Computed values

| crystal | space group | system | method | remark | result |
|---|---|---|---|---|---|
| amorphous In2O3 (a-In2O3) | - | In atom (bonded to 5 O; 2.74 Å from the defect) at interstitial H (charge -1; as a hydroxyl; nearest metals In at 2.6 Å, In at 2.7 Å, In at 2.9 Å, In at 3.2 Å and In at 3.2 Å) | LAK on r²SCAN geometries | such values missed their lab check, which had only other elements; a learned potential made the glass; metals trap two of the electrons, and in HSE06 such forms are almost never as stable as charge +1; includes a lasting rearrangement of the glass | ¹¹⁵In quadrupole coupling C_Q (eQV_zz/h) -133 MHz |
| diamond cubic Si | Fd-3m, #227 | substitutional nitrogen atom complexed with interstitial carbon (N_Si–C_i), total magnetic moment 1 μB for q = 0 and 0 μB for q = -1 | HSE06 + one-dimensional multiphonon theory | such values missed their lab check badly, and real capture can be far faster | direct nonradiative multiphonon electron capture cross section at T = 300 K, initial charge state 0 3.5e-14 cm²; direct nonradiative multiphonon electron capture cross section at T = 150 K, initial charge state 0 6.2e-14 cm²; direct nonradiative multiphonon electron capture cross section at T = 450 K, initial charge state 0 2.4e-14 cm²; electron capture coefficient C_n at 300 K by direct multiphonon capture, initial charge state 0 7.3e-07 cm³/s; thermal activation energy of σ_n near 300 K, electron capture at q = 0 -0.02 eV |
| Si0.5Ge0.5(100)-(2×1):Cl (one Cl per dimer atom) | - | etch step (*Si)SiCl3 + *Ge-Cl → *Si-*Ge + SiCl4(g), where the two that stay were already bonded before the step (SiCl4 leaving, with a neighbour's Cl; once the site has reacted with 2 HCl), starting coordination of the Si site: 3 Cl at 2.04, 2.04, 2.04 Å + 1 Si at 2.38 Å, scissile bond 2.38 Å, A_cell = 1.22 nm² | rev-vdW-DF2//r²SCAN+rVV10 | r2SCAN+rVV10 missed its lab check on barriers; includes the strain of a crowded layer; one random arrangement of the alloy | E_act 1.20 eV |
| product complex of the gas-phase ligand exchange Pt(acac)2 + BCl3 → Pt(acac)Cl + BCl2OC(CH3)(CHC(CH3)(O)) | - | singlet; acac: acetylacetonate | ωB97X-D3(BJ) | - | distance between the B and O atoms that become bonded in the reaction 1.46 Å; Mayer bond order of the B–O bond formed in the reaction 2.00 |